r2SCAN+rVV10 gives BiInS (Pnma) an electron effective mass of 0.15 m_e.